We ran r2SCAN meta-GGA on MgNb$_{2}$Ru$_{3}$ (0001) (space group No. 164) (slab: large) and found that its adsorption energy of O by r2SCAN is -1.525 eV. When TlAg$_{2}$GaTe$_{4}$ (space group No. 82) is calculated with HSE06+D3, the volume is 31.2 Å³ per atom. We ran HSE06 hybrid DFT on Ba24Mn7SiO40 (space group I-4m2) and found that its theoretical band gap is 2.80 eV. When Tl23AgMg4Cl32 (space group Cmmm) is calculated with HSEsol, the magnetic moment is 0.00 μB per atom. When Sr$_{2}$Pd$_{3}$Sb$_{3}$ (space group No. 71) is calculated with r2SCAN meta-GGA, the density is 7.13 g/cm³, the energy above competing phases is 5 meV/atom, the cohesive energy is 3.82 eV/atom and the states at Fermi level is 0.28 per eV per atom. We ran r2SCAN meta-GGA on MgZr$_{2}$Ga$_{2}$ (110) (space group No. 127) and found that its surface energy is 1.91 J/m². We ran the study of a defect in HSE06 (with r2SCAN+rVV10's lattice and size correction) on the Os$_{\mathrm{Mo}}$ defect in molybdenum(IV) sulfide (space group No. 194) and found that its defect's donor level by HSE06, below the conduction-band bottom is 0.97 eV, its defect's acceptor level by HSE06, above the valence-band top is 1.41 eV and its defect's deepest level by HSE06, from the nearer band edge is 0.48 eV. When Hf$_{5}$Te (space group No. 12) is calculated with r2SCAN meta-GGA, the density is 12.74 g/cm³, the energy above competing phases is 135 meV/atom, the cohesive energy is 5.84 eV/atom and the states at Fermi level is 0.64 per eV per atom.